{"formula": "vacant O site near the boundary between non-crystalline La₂O₃ and non-crystalline SiO₂", "case": "at a depth of 1.8 Å in amorphous La₂O₃ from interface 1, 4-fold coordinated by La", "xc": "HSE06", "remark": "one site in one model; a metastable level; the glass itself may hold the carrier; the defect moves or rebonds away from this site; a nearby site is lower; a lower state of another sort isn't counted; not converged with the cell's size; a lower structure may be missing; this method missed its lab check", "Fermi level above the amorphous La₂O₃ VBM at which charge states +2 and +1 have equal formation energy [eV]": 4.52, "(+2/+1) charge transition level below the CBM of amorphous La₂O₃ [eV]": 0.20, "Fermi level above the amorphous SiO₂ VBM at which charge states +2 and +1 have equal formation energy [eV]": 6.60, "(+2/+1) charge transition level below the CBM of amorphous SiO₂ [eV]": 0.87}